Computed values

ReIr2 in Pnma; r2SCAN meta-GGA; magnetic moment per atom: 0.00 μ_B/atom
CuMg4O5 in Pnnm, (150) surface; r²SCAN+U; γ_surf: 0.99 J m⁻²
Cu4TeS in C2221; r²SCAN+rVV10; cell volume per atom: 16.7 A^3/atom
Mg₂RhSi in P6₃/mmc, no. 194; r2SCAN meta-GGA; ΔEf: -0.58 eV atom⁻¹